DFT results

Calculations on orthorhombic Ba₃AlAs₃ [Cmce, No. 64] with r2SCAN meta-GGA yield a calculated widest gap in the density of states around EF of 0.908 eV and a calculated E_gap (HOMO-LUMO) of 0.908 eV.

Calculations on the rhombohedral PtCoO₂(11-20) surface [R-3m, No. 166] (5.6 Å thick film) with DFT (PBEsol) yield a work function φ of 4.92 eV.